Task: estimate the DFT (PBEsol) result for MnS [Cmc21] (+1.5% shear strain between [100] and [010]).
Answer: net moment 0.00 μB/atom

Task: estimate the r2SCAN meta-GGA result for CuVCl2F [C2/m].
Answer: net moment 0.00 μB/atom